crystal & system & functional & remark & 2D density of O(film)···Ta(electrode) close contacts [per nm²] & minimum distance between O in the film and Ta in the electrode [angstrom] & mean contact distance d(O_film–Ta_electrode) [angstrom] & 2D density of Zr(film)···Ta(electrode) close contacts [per nm²] & minimum distance between Zr in the film and Ta in the electrode [angstrom] & mean contact distance d(Zr_film–Ta_electrode) [angstrom] \\
\hline
TaN/o-Hf$_{0.5}$Zr$_{0.5}$O$_2$/TaN stack in short circuit ((001)-oriented Pca2_1 film, Ta-terminated (111) electrodes) & 8 cation planes thick, ordered alloy, rock-salt TaN strained to fit the film, abrupt single-domain model, polarization counted from cubic fluorite, with 1/2 O added and 1/2 H added for each outermost cation at its top interface, polarized away from the top interface, at the interface that the polarization points toward & r²SCAN+rVV10 & not checked against measurements; an electrode reconstructed & 10.1 & 2.01 & 2.14 & 16.4 & 2.89 & 3.36 \\